Simulation summary

clean (111)B surface of InAs with 2×2 reconstruction, reaction Al(CH3)3(g) → Al(CH3)2* + CH3* (dissociative adsorption) at two atoms of one trimer (bare As and bare As), periodic surface cell, 1.92 nm² by HSE06-D3(BJ)//r2SCAN+rVV10 (remark: not checked against measurements; other bonds change too) → energy of reaction, from isolated reactants to product 0.42 eV
the reaction CH3I* → CH3* + I* on Al/Cu-terminated θ-CuAl2(101) by rev-vdW-DF2 (remark: not checked against measurements) → energy of reaction with all species adsorbed separately -1.68 eV
SiCl2N(CH3)2* dissociation to N(CH3)2* and SiCl2* on the mixed Ni/Si termination of NiSi(010) (b < a < c setting) by RPBE//rev-vdW-DF2 (remark: not checked against measurements) → energy of reaction with all species adsorbed separately -0.30 eV
GaF3(01-12) with one added GaF3 unit, ligand transfer F* + Hacac → acac* + HF, which hands acac to the added Ga atom (originally bonded to 6 F), 2.01 nm² cell by HSE06-D3(BJ)//r2SCAN+rVV10 (remark: not checked against measurements; the product has a lower form) → net reaction energy including product desorption, relative to the separated reactants -0.63 eV, product desorption energy 0.24 eV
reaction N2H4* → 2 NH2* on Ru(10-15) precovered with 1.8 PhEt per nm², 1.69 nm² cell, PhEt: ethylbenzene by rev-vdW-DF2 (remark: not checked against measurements) → energy of reaction with all species adsorbed separately -2.60 eV
decomposition step of surface-bound cyclic CH(O)CHCHCHCH to cyclic CCHCH(O)CHCH plus adsorbed H on Rh(100) by RPBE//rev-vdW-DF2 (remark: not checked against measurements) → energy of reaction with all species adsorbed separately 0.59 eV
the reaction PCH3* → CH3* + P* on Al/Cu-terminated η2-CuAl(001) (axes b < c < a) by optB88-vdW//rev-vdW-DF2 (remark: not checked against measurements) → energy of reaction with all species adsorbed separately -0.70 eV
reaction HN(CH3)2* → N(CH3)2* + H* on Al-terminated γ-TiAl(110) precovered with 17.5 Al per nm², cell cross-section 1.37 nm^2 by optB88-vdW//rev-vdW-DF2 (remark: not checked against measurements) → energy of reaction with all species adsorbed separately -0.44 eV
fragmentation of cyclo[CH(SiH2)CHCHCHCH] into Cp and SiH2 (all species adsorbed) on the (210) plane of HfSi (Si termination, axes ordered b < c < a) by RPBE//rev-vdW-DF2 (remark: not checked against measurements) → energy of reaction with all species adsorbed separately -1.02 eV
reaction cyclo[CH2CH2CH2CH2CH]* → cyclo[CH2CH2CH2CHCH]* + H* on Al-terminated NiAl(100) by r2SCAN+rVV10//rev-vdW-DF2 (remark: not checked against measurements) → energy of reaction with all species adsorbed separately -0.48 eV
Cl/Si0.5Ge0.5(100)-(2×1) at a coverage of one Cl on each dimer atom, etch step (*Si)2SiCl2 + HCl(g) → (*Si)SiCl3 + *SiH (HCl breaking the Si-Si back bond; once the site has reacted with 1 HCl), Si site with initial bond lengths Si–Cl 2.06 and 2.07 Å, Si–Si 2.36 and 2.38 Å, cleavage of the 2.38 Å bond, 1.22 nm² surface cell by rev-vdW-DF2//r2SCAN+rVV10 (remark: not checked against measurements; includes the strain of a crowded layer; one random arrangement of the alloy; other bonds change too) → ΔE_rxn from isolated reactants to product 0.63 eV
the reaction ZrCp2Cl2* + H* → ZrCp2Cl* + HCl* on Al-terminated D023-ZrAl3(110) by r2SCAN+rVV10//rev-vdW-DF2 (remark: this method puts whole depositions too far uphill) → energy of reaction with all species adsorbed separately 1.50 eV
decomposition CHOH* → CH* + OH* on Si/Ti-terminated C54-structured TiSi2(131) (axes a < b < c) by RPBE//rev-vdW-DF2 (remark: not checked against measurements) → energy of reaction with all species adsorbed separately -1.72 eV
the reaction Al(CH3CH(CH2)CH3)2* → Al(CH3CH(CH2)CH3)* + CH3CH(CH2)CH3* on Al-terminated Ni2Al3(10-11) by RPBE//rev-vdW-DF2 (remark: this method puts whole depositions too far uphill) → energy of reaction with all species adsorbed separately -0.82 eV
organosilicate glass (SiCOH) with one methyl group to three Si (modelled as Si30C10O55H30), reaction Si-O + CH3OH → Si-OCH3 + H-O of one molecule with one Si-O bond, lowest found in a search over such bonds by r2SCAN+rVV10 (remark: this method missed its lab check on reaction energies; the glass is a bond-switching model) → product-state energy with the free molecule plus empty glass as the zero of energy (negative = more stable) -0.80 eV
(111) surface of germanium with every outermost atom terminated by a single hydrogen atom, etch step (*Ge)3GeH + Cl2(g) → (*Ge)2GeHCl + *GeCl (Cl2 breaking the Ge-Ge back bond), supercell cross-section 1.25 nm² by HSE06-D3(BJ)//r2SCAN+rVV10 (remark: not checked against measurements; a ligand bridges two atoms, which the equation doesn't show; other bonds change too) → ΔE_rxn from isolated reactants to product -0.58 eV